Simulation summary

According to vdW-DF-cx, AlGaSc (space group P4/nmm, No. 129) has a density of states within about 0.2 eV of the Fermi level of 0.652 states/eV per atom.
According to LDA, Ga2MgSe2Te2 (space group P1, No. 1) has a volume of 27.5 Å³/atom.
According to HSE06+D3(BJ), Te4TiZr (space group P2/m, No. 10) (+2.4% biaxial strain in the (100) plane) has a computed band gap of 0.00 eV.
At the LDA level, Mo3Nb5 (space group P4/mmm, No. 123) (+1% biaxial strain in the (100) plane) shows a density of states within about 0.2 eV of the Fermi level of 0.788 states/eV per atom.
According to r²SCAN, BiCo4Mn4Sb3 (space group P-43m, No. 215) (on the lattice of Mn4Rh4BiSb3) (remark: doubtful: the cells may be in different spin or electronic states, so their differences needn't come from the stated change) has a lowest optical phonon at the zone centre (negative if imaginary) of -169.2 cm⁻¹.
According to PET-OMAD-S (machine-learned potential), Na3S2Se2V (space group Fmm2, No. 42) has a bulk modulus of 24 GPa.
According to MS-PBEl, SbSeZr (space group Immm, No. 71) has a formation energy of -0.95 eV/atom.
According to PBEsol, Ga2NiY (space group R-3m, No. 166) (remark: without LO-TO splitting) has a highest zone-center phonon frequency of 252 cm-1.
At the HSE06 level, AlBi2O6Sc (space group Cm, No. 8) shows a computed band gap of 3.36 eV.
According to r²SCAN, TaAlIr3 (space group Cmcm) has a density of 17.47 g/cm³, a mean distance to the nearest neighbour of 2.639 Å, a lattice constant a of 4.060 Å, a lattice constant b of 18.12 Å, a lattice constant c of 4.055 Å and a mean distance from the Ir site to its first shell of neighbours of 2.870 Å.
According to r2SCAN+D3(BJ)-ATM, IO6RhSr (space group P312, No. 149) has a volume of 13.9 Å³/atom.
According to mBJ, LiNa7O4 (space group P-43m, No. 215) (remark: doubtful) has a hole mass (harmonic mean over directions) of 3.617 m_e.
At the PET-OMat-S (machine-learned potential) level, Ge5STe4 (space group R3m, No. 160) shows a volume of 39.2 Å³/atom.
At the PBEsol level, Ba4AsTe2I (space group I4/mmm) shows a formation energy of -1.65 eV/atom.
At the r²SCAN level, AgBiBr2Cl4Fr2 (space group I4/mmm, No. 139) shows a static dielectric constant of 11.3.
According to rVV10, SnGe3O6 (space group R3) (at 1 GPa) has a computed smallest direct gap of 2.985 eV.